DFT results

- anatase titanium dioxide (101) surface, 14.0 Å thin film: LDA calculated minimum direct band gap 2.826 eV; vs lab value: bulk TiO2 (anatase, I41/amd): smallest direct gap 3.5 eV
- CsYSnCl₆ (112̄0) surface (P312, no. 149), 7.2 Å thin film: LDA calculated minimum direct band gap 3.823 eV
- Rb₂Te₅ (001) surface (C2/m, no. 12), 5.1 Å thin film: GW (G0W0 from r²SCAN) calculated minimum direct band gap 2.138 eV
- In₃Ga₃STe₅ (Cm, no. 8): HSE06+D3(BJ) calculated minimum direct band gap 1.304 eV, harmonic mean of the directional hole effective masses 0.328 m_0
- Hg₂Zn₃S₄Se (010) surface (Cm, no. 8), 5.9 Å thin film: HISS calculated minimum direct band gap 2.947 eV
- Hf₂ZrTi₂S₁₀ (C2/m, no. 12), freestanding sheet, 2 layers thick: r²SCAN+D3(BJ) calculated minimum direct band gap 0.802 eV
- KScS2 (R-3m), (11-20) surface, 3.8 Å film: HISS calculated minimum direct band gap 4.344 eV
- GaSb (gallium antimonide) (R3̄m, no. 166), (112̄0) facet, 8.7 Å thin film: HSE calculated minimum direct band gap 1.210 eV; vs lab value: bulk GaSb (ZnS type, F-43m): band gap 0.7 eV (298 K)